Simulation summary

Within PET-OMAD-S (machine-learned potential), Zr$_{2}$Si$_{2}$SeS in P4mm, tetragonal is found to have a G$_{Hill}$ of 75.45 GPa, a VRH-averaged elastic modulus E of 186.5 GPa, an elastic tensor component C$_{11}$ of 218.3 GPa, an elastic tensor component C$_{12}$ of 81.99 GPa, an elastic tensor component C$_{13}$ of 75.10 GPa and an elastic tensor component C$_{33}$ of 167.5 GPa.

Within MACE-MPA-0 (machine-learned potential), GeCO$_{4}$ in Cc, monoclinic is found to have a G$_{Hill}$ of 23.45 GPa, a VRH-averaged elastic modulus E of 59.70 GPa, a highest Γ-point phonon frequency of the simulation cell of 1094 cm^-1, a Poisson's ratio from the Hill-averaged bulk and shear moduli of 0.273, a longitudinal sound speed in the polycrystalline material of 4.891 km/s and a transverse elastic wave velocity in the polycrystal of 2.733 km/s.